Calculations on Y2SnS (R-3m, #166) with PET-OMAD-S (machine-learned potential) yield a lowest zone-centre optic mode frequency (negative when imaginary) of 111.5 1/cm.

Calculations on HfZr2VN4 (Pmmm, #47) with GGA-PBEsol yield a lowest zone-centre optic mode frequency (negative when imaginary) of 99.63 1/cm.